Simulation summary

crystal  system  theory  Wiberg bond order from Ru to the ligand's O  lowest Wiberg bond order from Ru to water  highest Wiberg bond order from Ru to water
[Ru(NO₃)(H₂O)₅]²⁺ in aqueous solution  octahedral, doublet, ligand bound by 1 O; ligand, in any protonation state: nitrate  ωB97M-V/SMD//B3LYP-D4 with no outer waters  0.49  0.33  0.41